Computed values

1. KBiSTe (R3m, No. 160): DFT-PBEsol conduction-band effective mass 0.16 m_0
2. SnTaNbO6 (Cm, No. 8), (001) in-plane biaxial strain of +1%, no out-of-plane cell relaxation: DFT-HSE06 (remark: doubtful: a control may not isolate what it is meant to, or may not be quite as described) theoretical energy band gap 3.4 eV